First-principles data

DFT-r2SCAN run on Sn₃AuSb (P1), neutral oxygen in an interstitial position, 30 atoms per supercell, pure elements as reference (remark: doubtful: it includes the strain energy of another functional's geometry) finished: formation energy = -1.82 eV
r²SCAN+SOC run on Ni₂Pd₂TiZrHfAs₄ (Pm), neutral missing hafnium atom, 44 atoms per supercell, pure elements as reference (remark: doubtful: it includes the strain energy of another functional's geometry) finished: formation energy = 3.29 eV
DFT-r2SCAN run on LaKGeS₄ (P2₁), neutral missing lanthanum atom, 28 atoms per supercell, pure elements as reference finished: formation energy = 9.21 eV
DFT-r2SCAN run on Si₂CGe (Cm), neutral missing silicon atom (site 6 of 8), 48 atoms per supercell, pure elements as reference finished: formation energy = 2.92 eV
rVV10 run on Sn₂TaZrSe₈ (P2/m), neutral zirconium self-interstitial, 36 atoms per supercell, pure elements as reference finished: formation energy = -2.90 eV
revTPSS run on Zn₄RhY (F-43m), neutral missing zinc atom, 24 atoms per supercell, pure elements as reference (remark: doubtful: it includes the strain energy of another functional's geometry) finished: formation energy = 1.84 eV
PET-MAD-S 1.6 (machine-learned potential) run on Al₄AuPt₃Y₂ (P-4m2), neutral antisite gold on the yttrium sublattice, 30 atoms per supercell, pure elements as reference finished: formation energy = 3.45 eV
r²SCAN+D3(BJ)+SOC run on AgAu₂PdCa₄ (R-3m), neutral missing gold atom, 32 atoms per supercell, pure elements as reference (remark: doubtful: it includes the strain energy of another functional's geometry) finished: formation energy = 1.74 eV
DFT-PBEsol run on GaCuPd₆ (P4/mmm), neutral antisite copper on the palladium sublattice (site 1 of 2), 32 atoms per supercell, pure elements as reference finished: formation energy = 0.03 eV
MACE-MPA-0+D3(BJ) (machine-learned potential) run on Zn₂HgCdSe₄ (P1), neutral missing mercury atom, 32 atoms per supercell, pure elements as reference finished: formation energy = 1.05 eV
DFT-r2SCAN run on Sr₄SSe₃ (P2/c), neutral missing sulfur atom, 32 atoms per supercell, pure elements as reference finished: formation energy = 5.37 eV
DFT-r2SCAN run on CaGeN (P4/nmm), neutral Ge vacancy, 24-atom cell, from the pure elements finished: formation energy = 1.84 eV